First-principles data

| formula | method | result |
|---|---|---|
| CH4/Mo(111) | rev-vdW-DF2 | longest C-H bond length within the adsorbate 1.11 Å |
| CH3CHCH2 adsorbed on Al-terminated γ-TiAl(110) | rev-vdW-DF2 | longest C-H bond length within the adsorbate 1.10 Å; longest C-C bond length within the adsorbate 1.49 Å |